DFT results

## WF6 adsorbed on bare WC(0001), ending in W, coverage 1.14 per nm², intact
vdW-DF2 results
remark: at best metastable, as a reacted form is lower in r2SCAN+rVV10
shortest bond from adsorbate F to surface W: 2.15 Å